r²SCAN+rVV10 gives the etch step (*O)2SiF2 + H(g) → (*O)SiF2• + *OH (H• breaking the Si-O back bond, from the O side) on amorphous SiO2 with 4.1 × 10¹⁴ F atoms/cm² (initial bond lengths of one Si at the site: Si–F 1.56, 1.58 Å and Si–O 1.60, 1.61 Å, 1.61 Å bond cleaved, 1.45 nm² cell) (remark: one patch of a glass that a learned potential made; one site of one small amorphous model; the surface is metastable, as it has a lower form) a zero-point energy correction to the adsorption energy prior to reaction of 0.02 eV.
r²SCAN+rVV10 gives the etch step (*Si)2(*SiCl)SiCl + Cl(g) → (*Si)2SiCl2 + *SiCl• (Cl• breaking the Si-Si dimer bond; biaxially strained by +2%) on (2×1)-reconstructed Si(100) carrying one Cl on every dimer atom (1.23 nm² surface cell) (remark: without the halogen atom's spin-orbit coupling) a ZPE correction to the adsorption energy before reaction of 0.01 eV and a ZPE correction to the reaction energy (separated reactants → product) of 0.03 eV.